Calculated properties

harmonic transition-state theory on r2SCAN+rVV10//rev-vdW-DF2 gives the reaction Ru(dmbd)(CO)3* → Ru(CH3C(CH)C(CH2)CH3)(CO)3* + H* on Ru(10-15) (dmbd: 2,3-dimethylbutadiene) (remark: the same calculation in rev-vdW-DF2 missed its lab check on barriers; it probably has a faster way to split) a decadic logarithm of the forward rate coefficient in s⁻¹ at 200 °C of 1.4, a decadic logarithm of the forward rate coefficient in s⁻¹ at 300 °C of 3.5, a decadic logarithm of the forward rate coefficient in s⁻¹ at 400 °C of 5.1, a log10 of the reverse reaction rate per site in s⁻¹ at unit coverages and 300 °C of -13.9 and a log10 of the reactive sticking probability at 300 °C of 0.0.
harmonic transition-state theory on r2SCAN+rVV10//rev-vdW-DF2 predicts that the decomposition of surface-bound SiH$_{2}$Cl$_{2}$ to surface-bound SiHCl$_{2}$ and hydrogen adatom on Rh(211) (remark: the same calculation in rev-vdW-DF2 missed its lab check on barriers; it probably has a faster way to split; the saddle is mainly another motion than the bond's breaking; the slab's lower magnetic state isn't used; further bonds break past the saddle) has a decadic logarithm of the forward rate coefficient in s⁻¹ at 200 °C of 12.3, a decadic logarithm of the forward rate coefficient in s⁻¹ at 300 °C of 12.4, a decadic logarithm of the forward rate coefficient in s⁻¹ at 400 °C of 12.4, a log10 of the reverse reaction rate per site in s⁻¹ at unit coverages and 300 °C of -5.2 and a log10 of the reactive sticking probability at 300 °C of 0.0.
harmonic transition-state theory on optB88-vdW//rev-vdW-DF2 gives decomposition of adsorbed Al(CH$_{3}$)F to adsorbed AlF and adsorbed CH$_{3}$ on the Mo(321) surface (remark: the same calculation in rev-vdW-DF2 missed its lab check on barriers) a decadic logarithm of the forward rate coefficient in s⁻¹ at 200 °C of 12.0, a decadic logarithm of the forward rate coefficient in s⁻¹ at 300 °C of 12.1, a decadic logarithm of the forward rate coefficient in s⁻¹ at 400 °C of 12.2 and a log10 of the reverse reaction rate per site in s⁻¹ at unit coverages and 300 °C of 6.8.
harmonic transition-state theory on rev-vdW-DF2 gives the reaction Ir(EtCp)(cod)* → Ir(cyclo[C(CHCH3)CHCHCHCH])(cod)* + H* on Ir(211) (cod: 1,5-cyclooctadiene) (remark: this method missed its lab check on barriers) a decadic logarithm of the forward rate coefficient in s⁻¹ at 200 °C of 6.5, a decadic logarithm of the forward rate coefficient in s⁻¹ at 300 °C of 7.7, a decadic logarithm of the forward rate coefficient in s⁻¹ at 400 °C of 8.6, a log10 of the reverse reaction rate per site in s⁻¹ at unit coverages and 300 °C of -2.2 and a log10 of the reactive sticking probability at 300 °C of 0.0.
harmonic transition-state theory on r2SCAN+rVV10//rev-vdW-DF2 gives the reaction MoH* + H* → Mo* + H2* on Si-terminated hexagonal MoSi2(10-11) (remark: the same calculation in rev-vdW-DF2 missed its lab check on barriers; probably too high; only an estimate, as no saddle converged) a log10 k$_{fwd}$ (s⁻¹ per site, unit coverages) at 200 °C of 5.9, a log10 k$_{fwd}$ (s⁻¹ per site, unit coverages) at 300 °C of 7.9, a log10 k$_{fwd}$ (s⁻¹ per site, unit coverages) at 400 °C of 9.2 and a log10 of the reverse reaction rate per site in s⁻¹ at unit coverages and 300 °C of 13.1.